{"compound": "RhAs on Si(111)", "method": "r²SCAN", "interfacial energy [J m⁻²]": 0.12}
{"compound": "HfPd₃ deposited on AlAs(001)", "method": "r²SCAN", "interfacial energy [J m⁻²]": 1.28}
{"compound": "Pmn21 Cu2CdSiSe4(010) on Cmcm AgCuS(100)", "method": "r2SCAN+rVV10 with HSE06 band edges", "valence-band edge of the film above that of the substrate [eV]": -0.46, "conduction-band edge of the film above that of the substrate [eV]": -0.02}
{"compound": "Tm on BAs(001)", "method": "r²SCAN", "interfacial energy [J m⁻²]": -1.34}
{"compound": "Sn(100) coating on baddeleyite-structured ZrO₂(001)", "method": "r2SCAN+rVV10 with HSE06 band edges", "electron Schottky barrier [eV]": 1.11}
{"compound": "F4̄3m AlAs(110) on I4̄2d ZnSnAs₂(110), lattice match 4", "method": "r2SCAN+rVV10", "remark": "this method missed its lab check", "valence-band edge of the film above that of the substrate [eV]": -0.71, "conduction-band edge of the film above that of the substrate [eV]": 0.68}
{"compound": "Fd3̄m Bi₂Ru₂O₇(111)/Fm3̄m Rh(111)", "method": "r2SCAN+rVV10", "separation work [J m⁻²]": 2.49, "shortest interatomic distance across the interface [Å]": 2.03, "contact potential [eV]": -1.39}
{"compound": "Ag(111) coating on anatase-structured TiO₂(001)", "method": "r2SCAN+rVV10", "vertical distance across the interface [Å]": 2.34}
{"compound": "Fm3̄m CoO(100) on I4₁/amd HfSiO₄(110)", "method": "r2SCAN+rVV10 with HSE06 band edges", "valence-band edge of the film above that of the substrate [eV]": 3.18, "conduction-band edge of the film above that of the substrate [eV]": -0.50}
{"compound": "Ce(111) coating on YF₃(111)", "method": "r2SCAN+rVV10 with HSE06 band edges", "electron Schottky barrier [eV]": 2.83}
{"compound": "Fm3̄m Ni(100)/Pnma MoO₃(100)", "method": "r2SCAN+rVV10", "shortest interatomic distance across the interface [Å]": 1.89, "interfacial dipole shift [eV]": -1.45}
{"compound": "Nb(110) on Ta3N5(110) (pseudobrookite structure)", "method": "r2SCAN+rVV10", "vertical distance across the interface [Å]": 1.32}
{"compound": "LaRu2 on Ge(001)", "method": "r2SCAN with HSE06 band edges", "remark": "this method failed its lab check", "electron Schottky barrier [eV]": 0.47, "hole Schottky barrier [eV]": 0.18}
{"compound": "Fm3̄m ScSe(100)/F4̄3m ScAuSn(110)", "method": "r2SCAN+rVV10", "shortest interatomic distance across the interface [Å]": 2.74, "interfacial dipole shift [eV]": -1.20}
{"compound": "R3m BaTiO₃(112̄0)/I4/mmm Sr₂TiO₄(001)", "method": "r2SCAN+rVV10", "separation work [J m⁻²]": 0.73, "shortest interatomic distance across the interface [Å]": 2.41, "interfacial dipole shift [eV]": 1.02}
{"compound": "P63mc KSnAs(10-10) on Pm-3m CsPbCl3(100)", "method": "r2SCAN+rVV10", "separation work [J m⁻²]": 0.41, "shortest interatomic distance across the interface [Å]": 2.67, "interfacial dipole shift [eV]": -0.87}